| formula | space group | functional | remark | magnetic moment [Bohr magnetons per atom] |
|---|---|---|---|---|
| Mg6As | Pmmn | r2SCAN | - | 0.00 |
| CaAl2O4 | P21/m | r2SCAN | - | 0.00 |
| Y2NiSiO6 | P2_1 | HSE06 | - | 0.00 |
| FeCN3H6S2 | P-1 | r²SCAN+rVV10 | - | 0.00 |
| Ba2ZnZrS5 | P-1 | r2SCAN | - | 0.00 |
| SrZr2VN5 | I4/mcm | r2SCAN | - | 0.00 |
| Y3CuO5 | P1 | r2SCAN | - | 0.00 |
| MgVCrCuZnSn | Cm | r2SCAN | the magnetic order is undecided | 0.11 |